Simulation summary

C6H3F3 (space group C2/c) by r²SCAN+rVV10 shifted to the HSE06 gap → refractive index at 589 nm at 6° to the c axis 1.45, real part of the refractive index for E ∥ b at 589 nm 1.84, refractive index at 589 nm nearly normal to the bc plane 1.84
La2ScSbO7 (space group Imma) by r²SCAN → second-order elastic constant C11 274 GPa, second-order elastic constant C12 102 GPa, second-order elastic constant C13 113 GPa, second-order elastic constant C22 296 GPa, second-order elastic constant C23 117 GPa, second-order elastic constant C33 269 GPa
Rb2Pt3S4 (space group Fmmm) by r²SCAN+rVV10 → modulus of the sulfur nuclear quadrupole coupling e²Qq/h 6.60 MHz, max. NQR freq. (S) 3.31 MHz
Ni8Ge2B3 (space group Pmmn) by r²SCAN → second-order elastic constant C11 264 GPa, second-order elastic constant C12 177 GPa, second-order elastic constant C13 174 GPa, second-order elastic constant C22 363 GPa, second-order elastic constant C23 151 GPa, second-order elastic constant C33 336 GPa
CsMnF4·2H2O (space group C2/c) by r²SCAN+U → NN O–H separation 0.98 Å, NN H–F separation 1.65 Å, NN Mn–F separation 1.86 Å, NN Cs–F separation 3.03 Å
FePt2 (space group Immm) by r²SCAN → d ln μ/d ln V of the magnetic moment μ 0.47, bulk modulus B 229 GPa
Zn3Ga (space group I4/mmm) by r²SCAN → Zn 3d partial density of states at the Fermi level per eV per Zn atom 0.010, Ga 4s partial density of states at the Fermi level per eV per Ga atom 0.071, Ga 4p partial density of states at the Fermi level per eV per Ga atom 0.37
Ba2ZrMoO6 (space group I4/mmm) by r²SCAN+U shifted to the HSE06 gap → calculated onset energy in excess of the band gap E_g 2.14 eV, energy at which direct absorption first reaches 10 per micrometre 3.27 eV, α_direct at λ = 589 nm 0.10 per μm, ideal PCE at 0.5 μm absorber thickness (direct transitions only) 1.9 %
La2Au3SnGe4 (space group P-4m2) by r²SCAN → reflectance (λ = 450 nm) 57 %, reflectance (λ = 550 nm) 58 %, reflectance (λ = 633 nm) 61 %, reflectance (λ = 650 nm) 61 %
Mg2ZrAu3 (space group P4/mmm) by r²SCAN → modulus of the zirconium nuclear quadrupole coupling e²Qq/h 5.34 MHz, max. NQR freq. (Zr) 1.60 MHz
La2ScGaO6 (space group P21/c) by r²SCAN → incompressibility 174 GPa
Ag3Zn2Al2 (space group P-1) by r²SCAN → second-order elastic constant C11 127 GPa, second-order elastic constant C12 83.8 GPa, second-order elastic constant C13 64.9 GPa, second-order elastic constant C22 136 GPa, second-order elastic constant C23 79.2 GPa, second-order elastic constant C33 183 GPa
BaPdIn2 (space group Cmcm) by r²SCAN → Ba 5d partial density of states at the Fermi level per eV per Ba atom 0.38, Pd 4d partial density of states at the Fermi level per eV per Pd atom 0.17, In 5s partial density of states at the Fermi level per eV per In atom 0.058, In 5p partial density of states at the Fermi level per eV per In atom 0.47
SrSnTeO6 (space group P-31c) by r²SCAN → number of 5s electrons per tin atom in filled states 0.7, occupied Sn 5s band center relative to the valence band maximum -5.86 eV, number of 5p electrons per tin atom in filled states 0.9, occupied Sn 5p band center relative to the valence band maximum -3.36 eV, number of 5s electrons per tellurium atom in filled states 0.7, occupied Te 5s band center relative to the valence band maximum -8.85 eV
ordered Rb1.5K0.5CeSe3 (space group C2/m) by HSE → calculated band gap E_g 1.67 eV
CuGa2AsSe2 (space group I-4m2) by r²SCAN → average Bader volume of Cu 15.2 Å^3, average Bader volume of Ga 15.8 Å^3, average Bader volume of As 28.5 Å^3, average Bader volume of Se 28.8 Å^3
CoRhPd2As2 (space group P-4m2) by r²SCAN → number of 4s electrons per arsenic atom in filled states 1.6, band center ε_4s − E_F of occupied As states -12.49 eV, number of 4p electrons per arsenic atom in filled states 3.5, band center ε_4p − E_F of occupied As states -5.18 eV
Sr3LaPt2 (space group C2/m) by r²SCAN → NN La–Pt separation 2.88 Å, NN Sr–Pt separation 3.10 Å
Zr4Au2In5 (space group P2/m) by r²SCAN → reflectance (λ = 450 nm) 51 %, reflectance (λ = 550 nm) 52 %, reflectance (λ = 633 nm) 55 %, reflectance (λ = 650 nm) 55 %
Rb3K2AuBi2 (space group R-3m) by r²SCAN shifted to the HSE06 gap + SOC → n_∞ 2.81, high-frequency relative permittivity 7.88, 589 nm refractive index 3.28, zero-frequency electronic birefringence Δn(0) 0.714, birefringence value (Δn) at λ = 589 nm 0.783, energy at which direct absorption first reaches 1 per micrometre 1.10 eV
TiFe14Al (space group Cmmm) by r²SCAN → average volume per atom 12.0 A^3/atom
C24H30Ho2O18P6 (space group P-1) by r²SCAN+rVV10 (remark: 4f levels left out) → slope of E_g versus pressure -75.2 meV/GPa, calculated band gap volume deformation potential 1.33 eV, calculated rate of change of the minimum vertical gap with the natural logarithm of volume 1.30 eV, bulk modulus B 17.7 GPa
CsB9H14 (space group P-1) by r²SCAN → electron effective mass in a direction tilted 6 degrees from the a axis 1.7 m_0, electron effective mass along an axis tilted 18 degrees from [01−1] 6.1 m_0, electron effective mass along an axis tilted 13 degrees from [011] 19 m_0
AgAlBr3Cl (space group P1) by r²SCAN+rVV10 → density of states effective mass for electrons 0.38 m_0, conduction band effective density of states N_c at 300 K 5.8e+18 cm^-3, E_CB2 − E_CB1 1.75 eV, effective hole mass 4.3 m_0, hole DOS effective mass 5.5 m_0, valence band effective density of states N_v at 300 K 3.2e+20 cm^-3